{"compound": "rhombohedral Ti2Fe2Co5Al5", "space_group": "R-3m", "method": "DFT-r2SCAN", "magnetic moment [μB per atom]": 0.0}
{"compound": "tetragonal LaFe2GeP", "space_group": "I4mm", "method": "DFT-r2SCAN", "magnetic moment [μB per atom]": 0.0}
{"compound": "rhombohedral SrCoTc2O6", "space_group": "R3", "method": "r2SCAN+U", "magnetic moment [μB per atom]": 0.3}
{"compound": "cubic BaSrCrRuO6", "space_group": "F-43m", "method": "DFT-r2SCAN", "magnetic moment [μB per atom]": 0.0}
{"compound": "cubic Cs2LiAlI6", "space_group": "Fm-3m", "method": "r2SCAN+rVV10", "magnetic moment [μB per atom]": 0.0}
{"compound": "cubic TaNiAl", "space_group": "F-43m", "method": "DFT-r2SCAN", "magnetic moment [μB per atom]": 0.0}
{"compound": "monoclinic KCN (potassium cyanide)", "space_group": "P2_1/m", "method": "DFT-r2SCAN", "magnetic moment [μB per atom]": 0.0}
{"compound": "tetragonal RbTlNi4S4", "space_group": "P4/mmm", "method": "r2SCAN+rVV10", "remark": "the magnetic order is undecided", "magnetic moment [μB per atom]": 0.5}
{"compound": "HfIr3B2", "space_group": "P6/mmm", "method": "DFT-r2SCAN", "magnetic moment [μB per atom]": 0.0}
{"compound": "triclinic Fe2GeO5", "space_group": "P-1", "method": "r2SCAN+U", "magnetic moment [μB per atom]": 0.0}
{"compound": "orthorhombic Cs2MgBr4", "space_group": "Pnma", "method": "r2SCAN+rVV10", "magnetic moment [μB per atom]": 0.0}
{"compound": "tetragonal BaSrCeFeO6", "space_group": "I-4m2", "method": "DFT-r2SCAN", "magnetic moment [μB per atom]": 0.0}